Calculated properties

Task: estimate the HSE06 result for ordered Mg0.8Hg0.2S (space group R3m).
Answer: computed least direct gap 2.31 eV

Task: estimate the r²SCAN+rVV10 result for Ag4TeO5 (space group C2/c).
Answer: computed least direct gap 0.17 eV

Task: estimate the HSE06 result for wurtzite-derived Zn2PN3.
Answer: computed least direct gap 4.85 eV

Q: What does HSE06 give for Ca3MgTe4 (space group Cmmm)?
A: The computed least direct gap is 2.42 eV.